First-principles data

| Crystal | Case | Method | Remark | Electrostatic potential step at n_e = 3×10¹³ cm⁻² [mV] |
|---|---|---|---|---|
| few-layer WSe2 (N = 3) with an AbA-BcB-CaC stacking pattern | sites labeled bottom to top, uppercase for anions, carriers induced equally by top and bottom gates, Fermi-Dirac occupations at 300 K, frozen geometry, potential in the vacuum above minus that below, each extrapolated to midway between the highest and lowest atoms | r2SCAN+rVV10 | this method missed its lab check | -19.9 |